Calculated properties

- Na2BaCeF8 (I-4m2): DFT (r2SCAN) mean atomic volume 15 Å3/atom
- KNa4I5 (#71): r²SCAN+rVV10 mean atomic volume 35 Å3/atom
- Rb3Ag2O4 (#63): DFT (r2SCAN) mean atomic volume 21 Å3/atom
- Ba2Mg3GaGe4 (P-4m2): DFT (r2SCAN) mean atomic volume 24 Å3/atom
- SrIn2Ga (#129): DFT (r2SCAN) mean atomic volume 28 Å3/atom
- Ba2NiPaS5 (#36): r²SCAN+rVV10 mean atomic volume 25 Å3/atom
- SmMoO4 (C2/c): r²SCAN+U mean atomic volume 13 Å3/atom
- V2RuGa (#216): DFT (r2SCAN) mean atomic volume 14 Å3/atom
- LaIrZn2 (#160): DFT (r2SCAN) mean atomic volume 21 Å3/atom
- Zr4IrAu (#216): DFT (r2SCAN) mean atomic volume 21 Å3/atom
- C16H10I2O2 (#15): r²SCAN+rVV10 mean atomic volume 12 Å3/atom
- La5GaAl2 (#140): DFT (r2SCAN) mean atomic volume 30 Å3/atom